Simulation summary

We ran rev-vdW-DF2 on Si2H6 on the Ru(0001) surface at a hexafluoroacetylacetonate precoverage of 1.3 nm⁻² (1.59 nm² cell, hfac: hexafluoroacetylacetonate) (remark: this method missed its lab check on clean surfaces; an adsorbed state may be short-lived; only a state on top of the layer, and a chemisorbed one may have been missed; it may split as it lands) and found that its adsorption energy (negative if bound) is -0.31 eV.
We ran optB88-vdW//rev-vdW-DF2 on CO adsorbed on O-precovered Ir(211) with 5.5 O atoms per nm² (surface cell area 1.09 nm²) (remark: the same calculation in rev-vdW-DF2 missed its lab check on clean surfaces) and found that its adsorption energy (negative if bound) is -1.94 eV and its change in adsorption energy from the clean surface (positive if weaker) is 0.46 eV.